β-Si3N4 [P63/m], Os on Si's site, charge +1, spin 1/2, about Cs symmetry, nucleus: Os with 4 N at 1.84 to 1.96 Å, part of the defect and with the most spin by HSE06 hybrid DFT (remark: transition-metal guests' couplings missed their lab check; the orbital term is left out, and may be large; the isotropic part lacks core polarization; in a test radical the isotropic part was over 25% off the all-electron value) → axial ¹⁸⁹Os hyperfine coupling b (A∥ = a + 2b) -73.3 MHz
monoclinic zirconium(IV) oxide, point defect Os_{Zr}, charge -1, spin 1/2, about C1 symmetry, nucleus: Os with 6 O at 2.01 to 2.21 Å, part of the defect and with the most spin by r2SCAN on HSE06 geometries (remark: transition-metal guests' couplings missed their lab check; the orbital term is left out, and may be large; the isotropic part lacks core polarization; in a test radical the isotropic part was over 25% off the all-electron value) → axial ¹⁸⁹Os hyperfine coupling b (A∥ = a + 2b) -55.1 MHz